| Compound | System | Theory | Remark | Result |
|---|---|---|---|---|
| 1,2,4-triazole adsorbed on amorphous HfO2 with 6.7 OH per nm² | coverage 0.84 per nm², intact | r2SCAN+rVV10 | one small patch, and a learned potential made the glass | min. d(N–Hf), adsorbate N to surface Hf 2.46 Å; largest change in nitrogen-hydrogen bond length on adsorption 0.012 Å; largest change in carbon-nitrogen bond length on adsorption -0.010 Å; largest change in N–N bond distance upon adsorption -0.003 Å |
| CH3NH2 adsorbed on Si-terminated HfSi(210) (axes b < c < a) | - | rev-vdW-DF2 | - | minimum bond length from adsorbed-species nitrogen to surface hafnium 2.36 Å; C–H bond length in the adsorbate 1.10 Å; C–N bond length in the adsorbate 1.48 Å; max. N-H bond length (adsorbate) 1.03 Å |
| Hf/N-terminated HfN(100) with adsorbed N$_{2}$ | - | rev-vdW-DF2 | the program warned about an electronic state | minimum bond length from adsorbed-species nitrogen to surface hafnium 2.23 Å; N–N bond length in the adsorbate 1.13 Å |